Calculated properties

tetragonal Si3C2Ge(100) surface (space group I-4m2, tetragonal), 8.2 Å film by r²SCAN -> DOS near EF (about ±0.2 eV) 0.178 states/eV per atom
orthorhombic Ba2InBi(110) surface (space group Amm2, orthorhombic), 3.6 Å film by revPBE -> DOS near EF (about ±0.2 eV) 0.807 states/eV per atom
orthorhombic MoPt2 (space group Immm, orthorhombic) by GGA-PBE -> DOS near EF (about ±0.2 eV) 0.592 states/eV per atom, mean magnitude of the group velocity on the Fermi surface 5.455 10⁵ m/s
monoclinic LiFeI4 (space group C2/m, monoclinic) by vdW-DF2 -> DOS near EF (about ±0.2 eV) 0.834 states/eV per atom, spin polarization near the Fermi level -10.22 %, largest local magnetic moment (spin contribution) 3.507 μB